Computed values

| Crystal | Symmetry | Case | Method | Remark | Result |
|---|---|---|---|---|---|
| monoclinic HfO2 | - | W_Hf–V_O, charge +2, spin 1, on the O site with 3 Hf at a mean 2.08 Å, about C1 symmetry, nucleus: O with 1 W at 2.02 Å and 3 Hf at 2.19 to 2.32 Å, 2.02 Å from the atom with the most spin | r2SCAN on HSE06 geometries | - | quadrupole coupling eQVzz/h of ¹⁷O -2.61 MHz; net spin on the atom (in its Voronoi cell) 0.071 electrons |
| ordered Hf0.5Zr0.5O2 | Pc | Sc_Hf–V_O, polar orthorhombic phase, Hf and Zr in alternate (001) planes, charge 0, spin 1/2, on the O site with 2 Hf and 1 Zr at a mean 2.11 Å, about C1 symmetry, nucleus: O with 2 Hf at 2.09 to 2.34 Å and 2 Zr at 2.18 to 2.22 Å, 2.22 Å from the atom with the most spin | PBEsol on HSE06 geometries | the sign means little, as η is near 1 | quadrupole coupling eQVzz/h of ¹⁷O -0.97 MHz |
| alpha-Al2O3 | R-3c | C_O–C_O, charge +1, spin 1/2, about C1 symmetry, nucleus: O with 4 Al at 1.84 to 1.98 Å, 3.74 Å from the atom with the most spin | r2SCAN on HSE06 geometries | - | quadrupole coupling eQVzz/h of ¹⁷O 2.53 MHz; net spin on the atom (in its Voronoi cell) 0.022 electrons |
| baddeleyite (ZrO2) | - | Ge_Zr–V_O, charge -1, spin 1/2, on the O site with 3 Zr at a mean 2.09 Å, about C1 symmetry, nucleus: O with 3 Zr at 2.07 to 2.13 Å, 2.69 Å from the atom with the most spin | r2SCAN on HSE06 geometries | - | quadrupole coupling eQVzz/h of ¹⁷O 0.83 MHz; net spin on the atom (in its Voronoi cell) 0.031 electrons |
| rutile GeO2 | - | As_Ge–V_Ge, charge -2, spin 1/2, about C1 symmetry, nucleus: O with 2 Ge at 1.77 Å, 2.79 Å from the atom with the most spin | HSE06 | the sign means little, as η is near 1 | quadrupole coupling eQVzz/h of ¹⁷O -6.96 MHz; field-gradient asymmetry η 0.91 |